We ran rev-vdW-DF2 on the reaction Mo(CH2CHCH2)Cp(CO)* → Mo(CH2CHCH2)(Cp)* + CO* on Mo(110) and found that its d_TS(Mo-C), breaking bond is 2.90 Å, its magnitude of the imaginary vibrational wavenumber at the saddle point, slab kept rigid is 139 cm^-1, its q_Bader(ads) at the TS is -1.79 e and its ΔE_ZPE‡ for the forward reaction is -0.07 eV.